DFT results

r2SCAN+U+rVV10 gives Rb3NaTi2Cl9 (Cm) a magnetisation μ_0M of 0.089 T.